Simulation summary

| compound | space group | case | theory | remark | result |
|---|---|---|---|---|---|
| B₂H₆ on the siloxane-terminated α-quartz SiO₂(0001) surface | - | coverage 0.70 per nm², intact | r²SCAN+rVV10 | - | net Bader charge on the adsorbate 0.00 e; vacuum level shift on adsorption 0.02 eV |
| a single Mo adatom at a B step (with a triangular microfacet) of Ir(111) | - | - | transition-state theory on RPBE with r²SCAN+rVV10's prefactor | the same calculation in r2SCAN+rVV10 missed its lab check on barriers | rate per path of descending the step by a hop (25 °C) 5000 s⁻¹; rate per path of descending the step by a hop (100 °C) 300000 s⁻¹; rate per path of descending the step by a hop (250 °C) 3.3e+07 s⁻¹; rate per path of descending the step by a hop (400 °C) 4.4e+08 s⁻¹ |
| F-covered Ti(0001) (0.8 F atoms per nm² on the terrace) | - | etch step *Ti + *F → TiF(g) (the Ti is an adatom, and takes F from the terrace), 1.19 nm² cell | transition-state theory on rev-vdW-DF2//r²SCAN+rVV10 | not checked against measurements; a higher saddle may lie on the way; its electronic state is in doubt; r2SCAN+rVV10's magnetism here may be an artefact; the products lie above the transition state | log10 of the rate constant of crossing the barrier in s⁻¹ (25 °C) 4.8; log10 of the rate constant of crossing the barrier in s⁻¹ (250 °C) 8.2; log10 of the rate constant of crossing the barrier in s⁻¹ (600 °C) 10.0 |
| Zn/Ru(0001) adlayer system with atomic Zn | - | 1.02 nm² cell | optB88-vdW//rev-vdW-DF2 | not checked against measurements; lies above a mixture of thinner and denser layers in rev-vdW-DF2 | mean adsorption energy per adsorbate (negative if bound) (3.9 per nm²) -1.64 eV; mean adsorption energy per adsorbate (negative if bound) (5.9 per nm²) -1.65 eV; mean adsorption energy per adsorbate (negative if bound) (7.9 per nm²) -1.69 eV; mean adsorption energy per adsorbate (negative if bound) (9.8 per nm²) -1.70 eV; mean adsorption energy per adsorbate (negative if bound) (11.8 per nm²) -1.74 eV; mean adsorption energy per adsorbate (negative if bound) (13.8 per nm²) -1.77 eV |
| Ta₂N | No. 162 | fluorine interstitial defect, most stable site, F next to 4 Ta and 3 N | r2SCAN | rough, from a coarse k-mesh | relaxation volume 8.2 Å³ |
| Si | - | substitutional gold | r²SCAN with HSE06 band edges | - | zero phonon line (electron capture at charge +1) 0.73 eV |
| fourth transition state in the aqueous cleavage of the Si-N bond of Si(NH2)2(OH)-NHSiH3 (a cluster model of silicon nitride) by HF with acetic acid | - | 3 further explicit waters, etchant at 1 mol/L, its parts already together, associative path; at this point: 2 H transfers | B3LYP-D4/C-PCM | - | Si-N distance (bond to the leaving group) 1.848 Å; magnitude of the imaginary frequency 1131 cm-1 |
| Si0.5Ge0.5(100)-(2×1), with one H on each dimer atom | - | Zr atom (in C6H18N3Zr; bonded to 3 N, and to Si of the surface) of the adsorbed product of the step Si-H* + Zr(NMe2)4 → Si-Zr(NMe2)3* + HNMe2, coverage 0.82 per nm² | PBEsol ΔSCF on r²SCAN+rVV10 geometries | its lab check passed, but had no case like this; one random arrangement of the alloy; its calibration, in a metal, may not carry over; the product may have lower forms; less sure for a transition metal in a compound | core-level Zr 3d5/2 binding energy (from the vacuum level of the adsorbate-free surface, calibrated to one measured line) 184.78 eV |
| a Si dangling bond (backed by three C) near the interface of SiO2 on 4H-SiC(11-20) | - | 0.8 Å into the 4H-SiC from interface 2, total charge +1, reaction: Si-H + H on an anion → bare Si + H2 | HSE06 | one path at one site in one model; the H2 is bound to the site; this method missed its lab check | forward barrier 1.02 eV; reverse barrier 0.14 eV; reaction energy (final less initial state) 0.88 eV |
| non-crystalline In–Ga–Zn oxide with [In]:[Ga]:[Zn] = 3:1:2 | - | O atom (bonded to 2 In, 1 Ga and 1 Zn; 3.11 Å from the defect) at interstitial H (charge +1; as a hydroxyl; nearest metals Zn at 2.3 Å, Zn at 2.4 Å, In at 2.6 Å, In at 2.6 Å and In at 2.8 Å) | r2SCAN | not checked against measurements; a learned potential made the glass; without the cell's charged background, about 0.2 eV higher per unit of positive charge; with the core hole its sign may differ | initial-state O 1s binding-energy shift (relative to its element's mean in the defect-free film) 0.11 eV; initial-state O 1s binding-energy shift (relative to the same atom without the defect) -0.20 eV |
| B-N bond breaking by H2O in the water-solvated B(OH)₂-NHSiH₃ cluster model of SiBN | - | 3 further explicit waters, in pure water, an alternative to the lowest path found, associative path | LC-ωPBE-D3(BJ)/SMD//B3LYP-D4 | this method missed its lab check | Gibbs energy barrier at 25 °C (largest rise from the reactants or any minimum reached first) 80.1 kJ/mol |
| SiCl₂F_ad → SiCl₂_ad + F_ad on IrSi (011) (Si-terminated, axes b < a < c) | - | - | harmonic transition-state theory on RPBE//rev-vdW-DF2 | - | log10 of the forward rate constant in s⁻¹ (200 °C) 8.3; log10 of the forward rate constant in s⁻¹ (300 °C) 9.0; log10 of the forward rate constant in s⁻¹ (400 °C) 9.5; log10 of the backward rate constant in s⁻¹ (300 °C, per site at unit coverages) 4.1 |
| (112̄1) TB in WC (WC type) | - | - | PBEsol | not checked against measurements | work of separation 6.74 J/m² |
| anion dissociation (RhF₆⁻ → RhF₅⁻ + F, gas phase) | - | - | ωB97M-V//ωB97X-D3(BJ) | not checked against measurements; far from the other functionals | dissociation energy at 0 K 2.43 eV |
| threefold-coordinated Si atom with one dangling bond and three Si neighbours, near the interface between Al₂O₃ and Si(001) | - | 0.5 Å into the Si from interface 2, the lower (001) face of Si against Al2O3, total charge 0, reaction: Si• + HF → Si-F + H | HISS | one path at one site in one model; the released atom ends up bonded, not free; an end point may not be fully relaxed; the path dips below its start; not checked against measurements | energy of the initial state relative to the neutral dangling bond alone and HF in the gas -0.28 eV |
| amorphous indium zinc oxide with an atomic In:Zn ratio of 1:2 | - | Zn atom (bonded to 4 O; 2.98 Å from the defect) (the higher in coupling of 2 such) at an O vacancy (charge 0; the missing O was bonded to 2 In and 2 Zn; nearest metals In at 1.5 Å, Zn at 1.9 Å, In at 2.6 Å, Zn at 3.0 Å and Zn at 3.0 Å) | r2SCAN | such values missed their lab check; a learned potential made the glass; the sign means little, as η is near 1 | quadrupole coupling C_Q of ⁶⁷Zn 25.8 MHz; field-gradient asymmetry η 1 |
| NiSi | No. 62 | aluminum–oxygen pair, where aluminum replaces silicon and oxygen is displaced from the center of a vacant nickel site,, MnP type structure, 96-site supercell, 4.46 Å apart, on lattice sites 3.75 Å apart, sharing no host neighbours, O beside 3 Si | r2SCAN | - | shortest O-Si distance 1.74 Å; displacement of O off the lattice site 1.13 Å |
| formation of [Bi(C₂H₃N₃)(OH)(H₂O)₆]²⁺ from [Bi(H₂O)₈]³⁺ and C₂H₂N₃⁻ in aqueous solution with release of H₂O | - | ligand, in any protonation state: 1,2,4-triazole | ωB97M-V/SMD//B3LYP-D4 with 12 explicit outer waters | this method missed its lab check; the method's mean absolute error on like measurements is 1.8 log units | log10 of the binding constant at 25 °C 10.0; standard Gibbs energy of reaction at 25 °C -57.3 kJ/mol |
| pristine Cu(111) | - | reaction TaCl5 → TaCl4* + Cl*, 0.88 nm² cell | r²SCAN+rVV10 | - | Ta-Cl distance at the transition state (a bond that the reaction breaks) 3.07 Å; lower bound on the transition state's imaginary frequency 92 cm-1; zero-point correction to the transition-state energy (relative to the separated reactants) -0.01 eV |
| AlMe3 adsorbed on hydroxylated α-Al2O3(1-102), with 4.1 terminal OH and 4.1 bridging OH per nm² | - | coverage 0.82 per nm², reacted: split into AlC2H6 (on Al and O) and CH3 (on Al), 1 Al-C bond opened | HSE06-D3//r²SCAN+rVV10 | not checked against measurements; counts from the monomer, though the vapour can be largely dimers; other products may be lower | reactive adsorption energy from the gas (negative if exothermic) -2.52 eV |
| tetragonal YC₂ | - | r2SCAN structure | r²SCAN + Boltzmann transport with a constant relaxation time | this method missed its lab check on Hall coefficients for a constant mean free path | ordinary weak-field Hall coefficient at 295 K (negative if electron-like) (field along a) -2.57 ×10⁻¹⁰ m³/C; ordinary weak-field Hall coefficient at 295 K (negative if electron-like) (field along c) -1.50 ×10⁻¹⁰ m³/C; ordinary weak-field Hall coefficient at 295 K (negative if electron-like) (averaged over directions) -2.21 ×10⁻¹⁰ m³/C |
| gas-phase reaction Fe(C6H6)(C4H6) → Fe(C6H6) + butadiene | - | C4H6: butadiene | PBE0-D3(BJ) | - | shortest Fe-C distance to the leaving ligand in the reactant 1.989 Å; longest Fe-C distance to the leaving ligand in the reactant 2.044 Å; total Wiberg-Mayer bond order to the leaving ligand 1.97; Bader charge on the leaving ligand in the reactant -0.53 e; electronic dissociation energy to unrelaxed fragments 408 kJ/mol |
| OH-covered Cu₂O(100) (5.6 bridging OH per nm²), a model for native Cu oxide | - | reaction O-H* + HfCp(OMe)3 → O-Hf(C5H5)(OMe)2* + MeOH (HfCp(OMe)3 = (cyclopentadienyl)trimethoxohafnium), 1.43 nm² cell | optB88-vdW//r²SCAN+rVV10 | not checked against measurements | reaction energy (from the separated reactants to the adsorbed products) -1.56 eV; reaction energy (from the separated reactants to the separated products) -0.98 eV; desorption energy of the gaseous product 0.58 eV |
| gaseous Sn(OtBu) | - | name: (tert-butoxo)tin | ωB97M-V without VV10//ωB97X-D3(BJ) | - | dipole moment 1.17 D |
| hydroxylated monoclinic ZrO₂(1̄11) with 4.5×10¹⁴ cm⁻² bridging OH groups | - | reaction O-H* + O-Zr(NMe2)3* → (O)2Zr(NMe2)2* + HNMe2 (later ligand exchange; following O-H* + Zr(NMe2)4 → O-Zr(NMe2)3* + HNMe2; the grafted Zr is bonded to two O of the surface), 1.33 nm² cell | r²SCAN+rVV10 | not checked against measurements | reaction energy (to the separated products, at the best site found) 0.93 eV; reaction energy (to the adsorbed products, before desorption) 0.62 eV |
| dissociative electron capture by gaseous WOCl₃ to give WCl₃ + O⁻ | - | - | ωB97M-V//ωB97X-D3(BJ) | not checked against measurements | thermochemical threshold energy at 0 K 5.39 eV |
| isolated neutral Y–Pt diatomic system | - | lowest electronic state found, relative to the separate atoms | scalar-relativistic CCSD(T) | not checked against measurements; lacks spin-orbit coupling, which matters here | interaction energy (1.8 Å apart) -0.218 eV; interaction energy (2 Å apart) -3.961 eV |
| amorphous Ta₂O₅ with 4.7 OH/nm² | - | reaction O-H* + RuCpEt(CO)2 → O-Ru(C5H5)(CO)2* + C2H6 (RuCpEt(CO)2 = dicarbonyl(cyclopentadienyl)(ethyl)ruthenium), 1.27 nm² cell | optB88-vdW//r²SCAN+rVV10 | r2SCAN+rVV10 missed its lab check on barriers; one patch of a glass that a learned potential made; the slab has a lower form | activation barrier (from the adsorbed state) 1.11 eV; transition-state energy (relative to the separated reactants) -0.19 eV |
| monoclinic Hf₀.₅Zr₀.₅O₂, space group P21/c, doped with samarium (18.8% of cation sites) and containing 4.69% compensating oxygen vacancies | - | stress-free, one quasi-random Hf13Zr13Sm6O61 cell | r²SCAN+rVV10 | - | mean static permittivity (at fixed strain) 18.3; lowest principal static permittivity (at fixed strain) 16.2; middle principal static permittivity (at fixed strain) 19.0; highest principal static permittivity (at fixed strain) 19.9 |
| hydrogenated amorphous silicon carbonitride (a-SiCN:H, 21 at.% H, Si₄₆N₃₂C₂₆H₂₈ cell) | - | one CH4 molecule | PBE0-D3(BJ) on r²SCAN+rVV10 geometries | not checked against measurements; the glass is a bond-switching model; for the intact gas, which may also react with the glass; in some cells counted from a lower form of the glass | barrier to diffusion (highest point of the easiest path through the glass, relative to the lowest site, median over 5 cells) 2.55 eV |
| wet-etch step in which aqueous HF₂⁻ cleaves the Ge-H bond of the Ge cluster model GeH(GeH₃)₂-H | - | 1 further explicit water, etchant at 1 mol/L, direct path with no adduct | ωB97M-V/SMD//B3LYP-D4 | this method missed its lab check; the change with temperature is unreliable; with so few waters the separated reactants lie too high, so the etchant seems too reactive; ωB97M-V's barriers for Ge and SiGe are far above those from measured etch rates | Gibbs energy barrier at 80 °C (largest rise from the reactants or any minimum reached first) 143.4 kJ/mol; log10 of the Eyring rate per bond in s⁻¹ (80 °C, 1 mol/L of etchant) -8.3 |
| amorphous In-Ga oxide (In:Ga = 2:1) | - | O atom (bonded to 2 In and 1 Ga at 1.85 to 2.10 Å), defect-free, quenched sample 1 | r²SCAN with semicore states | such values missed their lab check; a learned potential made the glass | quadrupole coupling C_Q of ¹⁷O 5.42 MHz |